First-principles data

polar orthorhombic (Pca21) Hf0.5Zr0.5O2 with N on 3.12% of the anion sites and compensating vacancies on 1.56% of the O sites, (001) film at 0% biaxial strain, one quasi-random Hf16Zr16O61N2 cell, uniform polarization reversal with oxygen crossing the cation planes, through Pbcm; GGA-PBEsol (remark: not checked against measurements); ferroelectric switching barrier 167.7 meV per formula unit; total energy change on polarization reversal with the dopant configuration frozen 16.6 meV per formula unit; Ps along c (ΔP/2) 66.9 μC/cm2
polar orthorhombic (Pca21) ZrO2 with Ca on 6.25% of the cation sites and Nb on 12.5% of the cation sites, stress-free, one quasi-random Zr26Nb4Ca2O64 cell, uniform polarization reversal with the polar and spacer layers swapping roles; HSE06 on r2SCAN+rVV10 geometries (remark: not checked against measurements); ferroelectric switching barrier 36.6 meV per formula unit
wurtzite AlN co-doped with Ca (16.7% of cation sites) and Sn (16.7% of cation sites), fully relaxed, one Al32Ca8Sn8N48 SQS, uniform switching through the layered hexagonal (P6_3/mmc) structure; DFT-LDA (remark: not checked against measurements); ferroelectric switching barrier 207.6 meV per formula unit; total energy change on polarization reversal with the dopant configuration frozen -13.6 meV per formula unit; Ps along c (ΔP/2) 121.4 μC/cm2
polar orthorhombic (Pca21) HfO2 with Mg on 3.12% of the cation sites and Ta on 6.25% of the cation sites, stress-free, one quasi-random Hf29Ta2MgO64 cell, uniform polarization reversal with the polar and spacer layers swapping roles; r²SCAN (remark: not checked against measurements); ferroelectric switching barrier 52.7 meV per formula unit; total energy change on polarization reversal with the dopant configuration frozen -1.5 meV per formula unit; Ps along c (ΔP/2) 51.8 μC/cm2
wurtzite AlN co-doped with Sr (25% of cation sites) and Hf (25% of cation sites), fully relaxed, one Al24Sr12Hf12N48 SQS, uniform switching through the layered hexagonal (P6_3/mmc) structure; DFT-LDA (remark: not checked against measurements); ferroelectric switching barrier 147.6 meV per formula unit; total energy change on polarization reversal with the dopant configuration frozen -5.4 meV per formula unit; Ps along c (ΔP/2) 98.3 μC/cm2
polar orthorhombic (Pca21) Hf0.5Zr0.5O2 with La on 6.25% of the cation sites and Ta on 6.25% of the cation sites, (001) film at +2% biaxial strain, one quasi-random Hf14Zr14La2Ta2O64 cell, uniform polarization reversal with the polar and spacer layers swapping roles; r²SCAN (remark: not checked against measurements); ferroelectric switching barrier 2.4 meV per formula unit; total energy change on polarization reversal with the dopant configuration frozen -3.6 meV per formula unit; Ps along c (ΔP/2) 38.9 μC/cm2
polar Pca2₁ HfO2 with cation-site fractions of 6.25% Al and 3.12% Mo, fully relaxed, one Hf29Al2MoO64 SQS, uniform shift-across (SA) switching path through Pbcm, O passing through the cation planes; DFT-LDA (remark: not checked against measurements); ferroelectric switching barrier 155.4 meV per formula unit; total energy change on polarization reversal with the dopant configuration frozen 11.3 meV per formula unit; Ps along c (ΔP/2) 73.0 μC/cm2
wurtzite AlN co-doped with Zn (16.7% of cation sites) and Ti (16.7% of cation sites), (0001) film biaxially strained by -2%, one Al32Zn8Ti8N48 SQS, P reversal in 48 f.u., lowest path found, path unconstrained; GGA-PBEsol (remark: not checked against measurements); ferroelectric switching barrier 90.0 meV per formula unit